tetragonal MgBaTe₂ (space group #122); HSE06; cell volume per atom 38 A^3/atom